At the r2SCAN meta-GGA level, the C11b WSi2(110) / 4 atomic planes of bcc Ta(110) / C11b WSi2(110) junction (listed from the bottom up, matched at 3:7:3 surface cells, strained by up to 1.9%, each crystal's close-packed rows turned from the last one's by 6° then 6°) (remark: this method missed its lab check; an idealized interface) shows a Wad of the Ta/upper WSi2 interface of 4.64 J/m^2.

At the DFT (PBEsol) level, the bcc Mo(110) / W-terminated W5Si3-type W5Si3(110) junction (layers listed bottom to top, 18:4 commensurate supercell, up to 2.3% strain, close-packed directions misaligned by 7° between successive crystals) (remark: the same calculation in r2SCAN missed its lab check; an idealized interface) shows a work of adhesion between lower Mo and upper W5Si3 of 4.95 J/m^2.